Calculations on a (11-20) film of SrCu (about 8 Å thick, with Li for the outermost Cu) with HSEsol yield a calculated band gap of 0.00 eV.

Calculations on a freestanding sheet of monoclinic HfSn2S2Se4 in C2/m, monoclinic (number of layers: 1) with HSE06+D3 yield a calculated band gap of 1.13 eV.

Calculations on the (100) surface of Cs2MgSnTe4 in I-42m (9.0 Å film) with DFT-HSE06 yield a calculated band gap of 2.42 eV.

With AM05, we obtain for the (11-20) surface of BaCa2Mg2In2 in R-3m (12.7 Å film) a calculated band gap of 0.00 eV.

With HISS, we obtain for monoclinic Cd2HgSe2Te in Cm, monoclinic a calculated band gap of 1.11 eV.

With DFT-HSE06, we obtain for a (100) surface slab of Pt2Pd3Zn2 (film thickness ~13 Å, plane indexed on the ordered lattice, Ni replacing the outermost Pd atoms) a calculated band gap of 0.00 eV.

With DFT-HSE06, we obtain for the (010) face of monoclinic SrVO3 in P2_1/m, monoclinic (7.9-Å-thick slab) a calculated band gap of 3.04 eV.

With DFT-HSE06, we obtain for monoclinic Pb6S5 in C2/m, monoclinic a calculated band gap of 0.00 eV.

Calculations on the (11-20) face of rhombohedral In2Al3P3Sb2 in R3m, rhombohedral (4.2-Å-thick slab) with HISS yield a calculated band gap of 2.50 eV.

With DFT-HSE06, we obtain for tetragonal Li2SrGeS4 in I-42m, tetragonal a calculated band gap of 3.17 eV. Experimentally, it has a band gap of 3.75 eV (tetragonal).

Calculations on tetragonal ScPt2Zn in I-4m2, tetragonal with DFT-HSE06 yield a calculated band gap of 0.00 eV.

With DFT-PBEsol, we obtain for rhombohedral Mg2Zn3SSe4 in R3m, rhombohedral a calculated band gap of 1.53 eV.

Calculations on the (10-10) face of hexagonal Sc3CoIn3Ge2 in P-62m, hexagonal (18.2-Å-thick slab) with optPBE-vdW yield a calculated band gap of 0.00 eV.

Calculations on monoclinic Hf2Zr2CoRuSi4 in Cm, monoclinic with DFT-HSE06 yield a calculated band gap of 0.00 eV.

With vdW-DF2, we obtain for Ti8Al5Ga in Immm a calculated band gap of 0.00 eV.

With DFT-r2SCAN, we obtain for the (10-10) face of rhombohedral Sc4RhInGa2 in R-3m, rhombohedral (4.1-Å-thick slab) a calculated band gap of 0.00 eV.